NbPtS<sub>3</sub>Se in Pm, monoclinic was studied in r2SCAN+D3(BJ), where its volume equals 19 Å³/atom. Within DFT (LDA), sodium hexafluoroantimonate (NaSbF6) in R-3, no. 148 (on the lattice of NaBiF6) is found to have a mean electron effective mass of 0.88 m_e.